PBE0-D3(BJ) on r2SCAN+rVV10 geometries gives the reaction Si-CH3 + H2S → Si-SH + CH4 of one molecule with one Si-CH3 bond in organosilica glass (SiCOH) with Si:CH3 = 3:2 (model composition Si27C18O45H54) (single site chosen for a low-energy product: bond length 1.84 Å, Si under attack with 3 O and 1 C neighbors, departing C with 3 H and 1 Si neighbors and angles to the bond of 110°, 111° and 111°) (remark: the glass is a bond-switching model) a computed Γ-point band gap of the cell before the molecule is introduced of 7.88 eV, a computed zone-center band gap of the supercell with the intact molecule next to the reaction site of 6.90 eV, a computed Γ-point band gap of the cell at the transition state of 6.01 eV and a computed Γ-point band gap of the product supercell of 6.98 eV.